Q: What does PBE+D3 give for a free-standing 2D crystal of MgSbSe3 (space group R-3) (1L) (remark: doubtful: it includes the strain energy of another functional's geometry)?
A: The enthalpy of formation is -0.44 eV atom⁻¹.

Q: What does GGA-PBE give for O12Se4SnTi (space group P-1) (remark: doubtful: it includes the strain energy of another functional's geometry)?
A: The enthalpy of formation is -1.25 eV atom⁻¹.